DFT results

At the r2SCAN level, substitutional Cu on the Co sublattice at the Σ5 (310)/[001] STGB in fluorite CoSi2 (substitutional at the most open Co site, one solute per 0.89 nm²) (remark: not checked against measurements) shows a segregation energy relative to a substitutional site in bulk CoSi2 (negative = favorable segregation) of -0.32 eV.